Compound & Space group & System & Method & Result \\
\hline
monoclinic Ag$_2$HgSnTeS$_3$ & No. 8 & - & Boltzmann equation in r²SCAN & mean width of the phonons, as a share of their frequency, at 300 K by the Boltzmann equation in r2SCAN 9.50 % \\
monoclinic KCaBiCl$_6$ & No. 4 & temperature: 300 & Boltzmann equation in r²SCAN & mean width of the phonons, as a share of their frequency, at 300 K by the Boltzmann equation in r2SCAN 9.97 % \\
tetragonal Cs$_5$Te$_3$ & No. 87 & - & Boltzmann equation in r²SCAN & mean width of the phonons, as a share of their frequency, at 300 K by the Boltzmann equation in r2SCAN 7.66 % \\
two-layer pseudowollastonite (CaSiO3) & C2/c & - & Boltzmann equation in r²SCAN & mean width of the phonons, as a share of their frequency, at 300 K by the Boltzmann equation in r2SCAN 8.51 % \\
tetragonal Cu$_2$ZnGeTe$_4$ & No. 121 & temperature: 300 & Boltzmann equation in r²SCAN+rVV10 & mean width of the phonons, as a share of their frequency, at 300 K by the Boltzmann equation in r2SCAN 1.11 %; share of the lattice thermal conductivity that is tunnelling between modes at 300 K by the Boltzmann equation in r2SCAN 0.91 % \\
rhombohedral SiTe & No. 160 & temperature: 300 & Boltzmann equation in r²SCAN+rVV10 & mean width of the phonons, as a share of their frequency, at 300 K by the Boltzmann equation in r2SCAN 2.09 %; share of the lattice thermal conductivity that is tunnelling between modes at 300 K by the Boltzmann equation in r2SCAN 1.64 % \\
monoclinic Sn$_5$Te$_6$ & No. 12 & temperature: 300 & Boltzmann equation in r²SCAN & mean width of the phonons, as a share of their frequency, at 300 K by the Boltzmann equation in r2SCAN 3.90 % \\
AgCrSe2 & R3m & - & Boltzmann equation in r²SCAN & mean width of the phonons, as a share of their frequency, at 300 K by the Boltzmann equation in r2SCAN 32.74 % \\